First-principles data

Pt2Al3 [P-3m1, trigonal] by r2SCAN-L => DOS within ~0.2 eV of EF 0.174 states/eV per atom
Rh3Sn [P63/mmc] by HSEsol => DOS within ~0.2 eV of EF 0.505 states/eV per atom
Y3Sb2Te [P-3m1, trigonal] by r2SCAN+SOC => DOS within ~0.2 eV of EF 0.295 states/eV per atom
SrAgPd2Ga [I-4m2, tetragonal] by rVV10 => DOS within ~0.2 eV of EF 0.420 states/eV per atom
Rh2Al3 [I4/mmm, tetragonal] by DFT (r2SCAN) => DOS within ~0.2 eV of EF 0.553 states/eV per atom, intraband plasma frequency ωp (isotropic average) 4.353 eV, Drude ħω_p (ab-plane component) 4.990 eV, c-axis Drude plasma frequency 2.654 eV, directionally averaged resistivity–mean free path product 10.91 10⁻¹⁶ Ω m², ρλ figure of merit for basal-plane transport 8.323 10⁻¹⁶ Ω m²
Ti2AlC [R-3m, rhombohedral] by DFT (LDA) => DOS within ~0.2 eV of EF 0.365 states/eV per atom, average band velocity magnitude at EF 3.965 10⁵ m/s
W5Nb3 [Pm] by hybrid DFT (HSE06) => DOS within ~0.2 eV of EF 0.699 states/eV per atom
NbW4 [I4/mmm, tetragonal] by DFT (LDA) => DOS within ~0.2 eV of EF 0.349 states/eV per atom
MoVS4 [P2/m, monoclinic] by vdW-DF-C09 => DOS within ~0.2 eV of EF 0.538 states/eV per atom
YHfNi [P4/nmm, tetragonal] by DFT (PBEsol) => DOS within ~0.2 eV of EF 0.944 states/eV per atom, modulus of rigidity (Hill average) 36.97 GPa, Young's modulus (Voigt–Reuss–Hill average) 97.96 GPa, elastic stiffness c11 148.1 GPa, elastic stiffness c12 58.24 GPa, elastic stiffness c13 69.07 GPa
Co2Al2Si [P-3m1, trigonal], uniaxial strain ∥ [0001]: +1% by DFT (r2SCAN) => DOS within ~0.2 eV of EF 0.589 states/eV per atom, elastic strain energy 1.064 meV/atom, σ_uniaxial (tensile > 0) 2.741 GPa
MoAlO4 [Cmmm] by DFT (r2SCAN) => DOS within ~0.2 eV of EF 0.205 states/eV per atom
Mg3PtPd2 [P4/mmm, tetragonal] by DFT (LDA) (remark: doubtful) => DOS within ~0.2 eV of EF 0.231 states/eV per atom
CaRuRhAs2 [I-4m2, tetragonal] by WC => DOS within ~0.2 eV of EF 0.399 states/eV per atom
α′-Ag3In by DFT (LDA) => DOS within ~0.2 eV of EF 0.283 states/eV per atom, average band velocity magnitude at EF 12.53 10⁵ m/s
TiFeCoSi [F-43m, cubic], biaxially strained by +1.5% in the (001) plane, cell otherwise fixed by DFT (LDA) => DOS within ~0.2 eV of EF 0.640 states/eV per atom, average band velocity magnitude at EF 1.881 10⁵ m/s